LAK ΔSCF on r2SCAN geometries run on TiN(001)/a-HfO2/TiN(001) MIM structure with 5.2 added oxygen atoms per nm², Hf atom (bonded to 7 O at 2.05 to 2.40 Å; 2.5 Å from the defect's centre; 3.5 Å into the amorphous HfO2 from the electrode's outer plane) at an O vacancy (2.1 Å into the amorphous HfO2 from the electrode's outer plane) in a stack (remark: atoms' shifts narrowly missed their lab check; one small model of the interface; the stack has a lower, rebuilt form; a final state screened by an electron from the metal, up to 1 eV under the poorly screened one; the oxide's binding energies are probably too high) finished: difference of the Hf 4f binding energy from that of gaseous HfF4 (the solid's counted from the Fermi level, and the gas's from the vacuum level) = -8.15 eV